crystal; system; functional; remark; reaction energy (each species adsorbed separately) [eV]
the reaction CCHCHCHO* + O* → CCHCHCO* + OH* on W(110); -; RPBE//rev-vdW-DF2; not checked against measurements; 0.63
the reaction NH* → H* + N* on Al-terminated Al3Ti(110); -; optB88-vdW//rev-vdW-DF2; not checked against measurements; 0.37
CNC(CH2)NC(a) → CH2CNC(a) + CN(a) on Ru(0001) precovered with 7.9 × 10¹⁴ CH/cm²; surface cell area 1.02 nm²; RPBE//rev-vdW-DF2; "not checked against measurements; the layer rearranges into a lower form than its reference; the layer has a lower arrangement that the search missed"; 0.06
*Al(CH2CHCH2) → *Al + *CH2CHCH2 on CoAl(110), Al/Co-terminated; -; RPBE//rev-vdW-DF2; this method puts whole depositions too far uphill; 0.25